Computed values

Pd on Ti's site in rutile TiO2 (P42/mnm) (charge +1, spin 1/2, about C1 symmetry, nucleus: O with 3 Ti at 1.92 to 2.03 Å, 2.74 Å from the atom with the most spin, mean of 2 alike) was studied in r²SCAN on HSE06 geometries (remark: a lower, rearranged state exists; in a test radical the isotropic part was over 25% off the all-electron value), where its isotropic ¹⁷O hyperfine constant A_iso equals -6.60 MHz and its anisotropic part b of the ¹⁷O hyperfine interaction (A∥ = a_iso + 2b) equals -5.93 MHz. SiHMe3 adsorbed on bare monoclinic HfO2(001) (coverage 0.95 per nm², reacted: split into SiC3H9 (on Hf and O) and H (on Hf), 1 Si-H bond opened) was studied in HSE06-D3//r²SCAN+rVV10 (remark: not checked against measurements; the surface is metastable, as it has a lower form; other products may be lower), where its adsorption energy of the reacted state relative to the gas-phase molecule (negative if exothermic) equals -2.55 eV. Within RPBE on rescaled rev-vdW-DF2 geometries, Zr in place of one Cu atom in the top plane of the Cu(110) surface (remark: the same calculation in rev-vdW-DF2 missed its lab check on pure metals) is found to have an E_sub (Zr replacing Cu, solid Zr and Cu as references) of 0.52 eV and an impurity segregation energy, E(this site) − E(same site type 3.7 Å deep) of 0.09 eV. Within LAK on r²SCAN geometries, an O atom (bonded to 3 Zn at 1.87 to 1.93 Å) in amorphous Ga-Zn oxide (Ga:Zn = 1:5) (defect-free, quenched sample 5) (remark: such values missed their lab check; a learned potential made the glass) is found to have a ¹⁷O QCC (C_Q) of 2.48 MHz.